solid ZrF4 (C2/c), etch reaction ZrF4(s) + 4 HNMe2(g) → Zr(NMe2)4(g) + 4 HF(g); r2SCAN+rVV10; overall reaction energy per atom removed: 7.51 eV